ordered Na1.5Li0.5CrO4 in Amm2 by PBE+U (remark: doubtful: it includes the strain energy of another functional's geometry) → Na2CrO4–Li2CrO4 mixing energy (Cmcm endmembers as reference) 10.43 meV atom⁻¹
NaLiCrO4 in Cmcm by PBEsol (remark: doubtful: the cell and its end members may not have kept one structure) → Na2CrO4–Li2CrO4 mixing energy (Cmcm endmembers as reference) -0.393 meV atom⁻¹